Computed values

Compound & System & Theory & Remark & Ba 3d core-level shift with respect to Ba_Hf in the -2 charge state [eV] \\
\hline
monoclinic HfO$_{2}$ & Ba$_{Hf}$-Ba$_{Hf}$, charge 0, on the O site with 3 Hf at 2.04 to 2.14 Å, atom: Ba with 10 O at 2.34 to 3.25 Å, part of the defect & PBEsol ΔSCF on r2SCAN geometries & such values missed their lab check, which had only other elements & 1.94 \\